First-principles data

AM05 run on SrCaAl2O5 (space group Cm) (remark: doubtful: it includes the strain energy of another functional's geometry) finished: ΔE_mix vs. Ima2 Ca2Al2O5 and Ima2 Sr2Al2O5 = 13.22 meV/atom
rigid-ion Morse (force field) run on Sr3CaAl4O10 (space group P1) (remark: doubtful: the cell and its end members may not have kept one structure) finished: ΔE_mix vs. Ima2 Ca2Al2O5 and Ima2 Sr2Al2O5 = 3.089 meV/atom